Simulation summary

Cu3 Ni2 Zn1 (#191) by GGA-PBEsol → E_form 0.1 eV/atom
Al5 Cu1 Rh4 (#123) by DFT-LDA (remark: doubtful: it includes the strain energy of another functional's geometry) → E_form -0.9 eV/atom
Sc2MgZn (P4/mmm) by r2SCAN meta-GGA → E_form -0.2 eV/atom
CaNi2Si (R-3m) by HSE06 hybrid DFT (remark: doubtful: it includes the strain energy of another functional's geometry) → E_form -0.5 eV/atom
Ga4 Mg1 Sr1 (#191) by PBEsol+D3 → E_form -0.4 eV/atom
Hg2 Mg1 Te5 Zn2 (#44) by r2SCAN meta-GGA → E_form -0.5 eV/atom
Mo2 Nb4 Ta3 (#164) by PET-OMAD-S (machine-learned potential) → E_form 0.0 eV/atom
Ca1 Ge2 Pt2 (#139) by GGA-PBEsol → E_form -0.7 eV/atom